First-principles data

At the GGA-PBEsol level, 8H-ZnS in P6_3mc (under biaxial strain of -4.5% in the (0001) plane) shows a (0001) out-of-plane strain of 3.066 %.
At the PET-OMat-S (machine-learned potential) level, orthorhombic GeSiCSn in Pmm2 shows an atomic volume of 18.8 Å³/atom.
According to WC, orthorhombic Ta2O5 in Cmmm (+1.5% uniaxial strain parallel to [010]) has a calculated VBM–CBM gap of 2.23 eV. As measured, Ta2O5 (phase not stated) has a band gap of 4.0 eV (n-type).
According to GGA-PBEsol, orthorhombic Al2NiCo in Pmc2_1 has an average DOS within approximately ±0.2 eV of the Fermi level of 0.648 states/eV per atom.
At the AM05 level, rhombohedral Ni4PtFe3 in R-3m (under biaxial strain of +2.25% in the (0001) plane) shows a total magnetic moment per atom of 1.35 μB/atom.
According to HSE06@PBE, trigonal ordered In0.375Ga0.375Al0.25N in P3m1 has a calculated direct band gap of 1.437 eV.
At the SCAN level, tetragonal Al2CoRh in P4/mmm shows an average DOS within approximately ±0.2 eV of the Fermi level of 0.331 states/eV per atom and an average electron speed at the Fermi level of 3.763 10⁵ m/s.
According to PET-OMAD-S (machine-learned potential), rhombohedral ordered Cd0.5Zn0.5SnO3 in R3 (-1% uniaxial strain parallel to [11-20]) has an atomic volume of 12.1 Å³/atom.
According to GGA-PBEsol, trigonal InYN2 in P-3m1 (8 GPa) has an atomic volume of 12.9 Å³/atom.
At the LAK level, TaMo3 in Cmmm shows a formation energy per atom of -0.07 eV atom⁻¹.
According to GGA-PBE, Ni in Fm-3m has a Debye temperature Θ_D from the average sound velocity of 493.9 K. When it is measured, the Debye temperature is 390 K (fcc).
At the PET-OMat-S (machine-learned potential) level, trigonal GaScYN3 in P3m1 (remark: without LO-TO splitting) shows a highest-frequency Γ mode without LO–TO splitting of 599 cm-1.
According to r2SCAN meta-GGA, monoclinic ordered AlP0.8As0.2 in Cm (remark: doubtful) has a conduction-band effective mass of 0.32 m0.
According to revTPSS, tetragonal PbCaCl4 in P4/nmm has a calculated VBM–CBM gap of 3.34 eV.
According to GGA-PBEsol, Cu3Au-type ZnPt3 (+2% uniaxial strain parallel to [001]) has a calculated VBM–CBM gap of 0.00 eV.
According to r2SCAN meta-GGA, tetragonal In2O2Te in I4/mmm has an average DOS within approximately ±0.2 eV of the Fermi level of 0.181 states/eV per atom.